| compound | symmetry | theory | result | measured |
|---|---|---|---|---|
| RbCdSb | P4/nmm | r2SCAN+rVV10 | ρ_calc 5.27 g/cc; energy relative to the most stable decomposition products -102 meV/atom; E_coh per atom 2.16 eV atom⁻¹; electronic DOS g(E_F) 0.07 per eV per atom | - |
| TlNi3CoO8 | R-3m, no. 166 | r2SCAN+rVV10 | ρ_calc 5.35 g/cc; energy relative to the most stable decomposition products 31 meV/atom; E_coh per atom 4.51 eV atom⁻¹ | - |
| PO2 | R3, no. 146 | r2SCAN+D4 | ρ_calc 2.47 g/cc | PO2 (phase not stated): density = 2.54 g/cm³ (single crystal, 296 K) |
| Ti5Si3 | I4/mcm | r²SCAN | ρ_calc 4.37 g/cc; E_coh per atom 5.43 eV atom⁻¹; electronic DOS g(E_F) 0.91 per eV per atom | Ti5Si3 (P63/mcm): density = 4.32 g/cm³ (pycnometry) |
| CaNiIn3 | Pnma, no. 62 | r²SCAN | ρ_calc 6.62 g/cc; energy relative to the most stable decomposition products 51 meV/atom; E_coh per atom 3.18 eV atom⁻¹; electronic DOS g(E_F) 0.33 per eV per atom | - |
| Mg4TeSe2S | I-42m, no. 121 | r2SCAN+rVV10 | ρ_calc 3.22 g/cc; energy relative to the most stable decomposition products 42 meV/atom; E_coh per atom 3.66 eV atom⁻¹ | - |
| Ta2ReN2 | I4/mmm, no. 139 | r²SCAN | ρ_calc 16.65 g/cc; E_coh per atom 7.61 eV atom⁻¹; electronic DOS g(E_F) 0.11 per eV per atom | - |
| DyTl | Pm-3m | r²SCAN | ρ_calc 11.39 g/cc; energy relative to the most stable decomposition products 21 meV/atom; electronic DOS g(E_F) 0.68 per eV per atom | - |